Calculated properties

WC predicts that monoclinic ScHfTi2C4 (P2/m) (remark: doubtful: it includes the strain energy of another functional's geometry) has an E_form of -0.83 eV atom⁻¹. SOGGA11 predicts that rhombohedral GaAl7N4As4 (R3m) (remark: doubtful: it includes the strain energy of another functional's geometry) has an E_form of -0.49 eV atom⁻¹. GGA-PBEsol gives rhombohedral InGa2Zn (R-3m) an E_form of 0.07 eV atom⁻¹. OFR2 predicts that tetragonal BaCa2MgO (P4/mmm) has an E_form of -1.10 eV atom⁻¹. r²SCAN predicts that monoclinic Na2TlInI4 (P2/m) has an E_form of -1.16 eV atom⁻¹. SevenNet-0+D3(BJ) (machine-learned potential) predicts that trigonal CsNaAg2Te2 (P-3m1) has an E_form of -0.60 eV atom⁻¹. LDA gives trigonal Hg4Zn2S3Se3 (P3m1) an E_form of -0.38 eV atom⁻¹. optB88-vdW gives tetragonal Ti3W2Ru (P4/mmm) an E_form of -0.23 eV atom⁻¹. r2SCAN+rVV10 predicts that HfMo2Se2Te4 (P-6m2) has an E_form of -0.64 eV atom⁻¹. HSE06+D3(BJ) gives orthorhombic ZnBiI (Cmcm) an E_form of -0.39 eV atom⁻¹. GAM predicts that monoclinic Hf5Se (C2/m) has an E_form of -0.01 eV atom⁻¹. optB86b-vdW predicts that triclinic In5SnBi2SbTe (P1) (remark: doubtful: it includes the strain energy of another functional's geometry) has an E_form of -0.02 eV atom⁻¹. r²SCAN gives monoclinic Cs2Na3LiF6 (C2) an E_form of -2.92 eV atom⁻¹. GGA-PBEsol predicts that CdHg2STe2 (C222) has an E_form of -0.15 eV atom⁻¹. r²SCAN predicts that triclinic TaNb7AlGaGe2 (P1) has an E_form of -0.37 eV atom⁻¹. RPA@r2SCAN predicts that tetragonal Zr2MoRh (P4/mmm) has an E_form of -0.44 eV atom⁻¹. AM05 predicts that rhombohedral In5P4As (R3m) has an E_form of -0.21 eV atom⁻¹. GGA-PBEsol gives tetragonal Mg3Sc4Rh (P4/mmm) an E_form of -0.26 eV atom⁻¹. TM gives KZrO3 (C2/m) an E_form of -2.60 eV atom⁻¹. HSE06 predicts that hexagonal SrAg5 (P6/mmm) has an E_form of -0.17 eV atom⁻¹. r²SCAN predicts that orthorhombic B5N3As2 (Amm2) has an E_form of -0.34 eV atom⁻¹. GGA-PBEsol predicts that B2SiGe3P2 (C2) has an E_form of -0.05 eV atom⁻¹. GGA-PBEsol gives rhombohedral TaTi5C3 (R3) an E_form of -0.66 eV atom⁻¹. r2SCAN+D4 predicts that RbCuS (I4/mmm) (started as I-4m2) has an E_form of -0.82 eV atom⁻¹. r²SCAN gives rhombohedral InGaAsP (R3m) an E_form of -0.24 eV atom⁻¹. r2SCAN+SOC predicts that rhombohedral Lu6TeS12 (R-3) (remark: doubtful: it includes the strain energy of another functional's geometry) has an E_form of -1.75 eV atom⁻¹. HSE06 gives tetragonal BeCu2GeTe4 (I-42m) an E_form of -0.25 eV atom⁻¹. PET-OMAD-S+D3(BJ) (machine-learned potential) gives NaLiAl2Se4 (I-4) (remark: doubtful: it relaxed to a cell whose proportions differ from the given one's by over 8%) an E_form of -0.97 eV atom⁻¹. r2SCAN+SOC gives trigonal In2GaNAs2 (P3m1) an E_form of -0.18 eV atom⁻¹. PBEsol+D3(BJ) gives trigonal Li6NCl3 (P-3m1) an E_form of -1.39 eV atom⁻¹. PET-OMat-S (machine-learned potential) predicts that tetragonal NiSi (P4/nmm) has an E_form of -0.45 eV atom⁻¹. Experimentally, NiSi (Pnma) has a formation enthalpy of -89.9 kJ/mol (298 K). LAK predicts that orthorhombic LaSn (Cmcm) (remark: doubtful: it includes the strain energy of another functional's geometry) has an E_form of -0.83 eV atom⁻¹.